We ran vdW-DF on KH2PO3S [Cm] (+1% biaxial strain in the (001) plane) and found that its calculated smallest valence-to-conduction band gap at the same k-point is 4.492 eV.

When Fe₂Pd₃Ni₃ [Pmmm, orthorhombic] is calculated with DFT (PBEsol), the DOS within ~0.2 eV of E_F is 0.803 states/eV per atom, the near-E_F spin polarization is -61.61 %, the G_VRH is 91.04 GPa, the modulus of elasticity (Hill average) is 238.5 GPa, the highest spin magnetic moment among all atomic sites is 3.067 μB and the magnetocrystalline anisotropy energy (positive for an easy axis) is 0.017 meV per atom.